DFT results

r2SCAN with hybrid band edges predicts that amorphous B0.6Y0.4O1.5 on 4H-SiC (remark: a learned potential made the glass; this method failed a lab check: barrier for electrons) has an electron barrier of 1.808 eV.